According to RPBE, a slab cut parallel to the (100) plane of TiNiSi2 (titanium nickel silicide) (about 8 Å thick (on the ordered crystal's own axes)) has a calculated E_gap of 0.00 eV. At the DFT (PBEsol) level, the (11-20) facet of hexagonal intermetallic NiFe [P-6m2] (6.2 Å film) shows a ⟨d_NN⟩ of 2.408 angstrom, a slab thickness between the outermost nuclei of 4.898 angstrom and a shortest nearest-neighbor distance of 2.395 angstrom. According to PET-OMat-S (machine-learned potential), rhombohedral Ta3NbC3 (tantalum niobium carbide) [R3m] has an enthalpy of formation of -0.58 eV per atom. According to DFT (PBEsol), the (010) surface of GaAlB2N4 [Cm] (7.1 Å film) has an ionization potential of 5.31 eV. At the r2SCAN meta-GGA level, triclinic ordered Mg0.7Cd0.1Zn0.2S0.6Se0.4 [P1] shows an electron effective mass m* of 0.23 m_e. According to PBE0@PBE, trigonal CaMg2As2 (calcium magnesium arsenide) [P-3m1] has a calculated largest energy gap near the Fermi level of 2.639 eV and a calculated energy separation between the highest filled and lowest empty states of 2.639 eV. At the WC level, the (110) surface of zinc-blende SiGe [F-43m] (7.9 Å film, hydrogen-capped) shows a calculated direct band gap of 1.240 eV. At the DFT-LDA level, the (001) facet of rutile (TiO2) (7.4 Å film) (remark: doubtful: it includes the strain energy of another functional's geometry) shows a surface energy of 2.10 J m-2. Measurements on TiO2 (rutile, P42/mnm) find a mean surface energy of 2.2 J/m² (calorimetry).